DFT results

[r²SCAN+rVV10] rhombohedral K3Bi3TiS8 (R-3m, #166): VB1–VB2 splitting = 0.02 eV
[r2SCAN meta-GGA] monoclinic Ba2LuAg5S6 (C2/m, #12): VB1–VB2 splitting = 0.33 eV
[r²SCAN+rVV10] monoclinic PdPBr3 (C2/m, #12): VB1–VB2 splitting = 0.64 eV
[r2SCAN meta-GGA] monoclinic YSc3Se6 (P21/m, #11): VB1–VB2 splitting = 0.33 eV
[r2SCAN meta-GGA] tetragonal germanium dioxide (I41/amd, #141): VB1–VB2 splitting = 0.00 eV
[r2SCAN meta-GGA] monoclinic CdAl2Se2S2 (C2, #5): VB1–VB2 splitting = 0.09 eV
[r2SCAN meta-GGA] monoclinic Ba3Ca2Si2N6 (C2/c, #15): VB1–VB2 splitting = 0.04 eV
[r²SCAN+rVV10] monoclinic C12H13NO2 (P21, #4): VB1–VB2 splitting = 0.02 eV
[r²SCAN+rVV10] C4H10Hg2O6P2 (P21/c): VB1–VB2 splitting = 0.00 eV
[r²SCAN+rVV10] monoclinic Rb2NaZn2H5C4O14 (P21/c, #14): VB1–VB2 splitting = 0.00 eV
[r2SCAN meta-GGA] cubic PtAsP (P213, #198): VB1–VB2 splitting = 0.55 eV
[r2SCAN meta-GGA] orthorhombic RbNbO(SO4)2 (Pnma, #62): VB1–VB2 splitting = 0.00 eV
[r²SCAN+rVV10] triclinic ZnC6H2O4N2·2H2O (P-1, #2): VB1–VB2 splitting = 0.21 eV
[r²SCAN+rVV10] monoclinic C9H11NO5 (P21, #4): VB1–VB2 splitting = 0.29 eV
[r²SCAN+rVV10] hexagonal Cd(SH)Br (P63mc, #186): VB1–VB2 splitting = 0.00 eV
[r2SCAN meta-GGA] orthorhombic Bi2GaTaO7 (Imma, #74): VB1–VB2 splitting = 0.00 eV
[r2SCAN meta-GGA] monoclinic La(CN2)F (P21/m, #11): VB1–VB2 splitting = 0.10 eV
[r2SCAN meta-GGA] tetragonal LaBiCu2O2Te2 (P4mm, #99): VB1–VB2 splitting = 0.00 eV
[r²SCAN+rVV10] triclinic C21H28N2O6 (P1, #1): VB1–VB2 splitting = 0.19 eV
[r²SCAN+rVV10] triclinic C6H4F8N2P4 (P-1, #2): VB1–VB2 splitting = 0.05 eV
[r²SCAN+rVV10] triclinic C12H14O2 (P-1, #2): VB1–VB2 splitting = 0.14 eV
[r2SCAN meta-GGA] monoclinic Na2LiPaS4 (P2/m, #10): VB1–VB2 splitting = 0.14 eV
[r2SCAN meta-GGA] Na6MgF8 (Fm-3m): VB1–VB2 splitting = 0.00 eV
[r²SCAN+rVV10] monoclinic RbNa2In3Br6 (C2/m, #12): VB1–VB2 splitting = 0.24 eV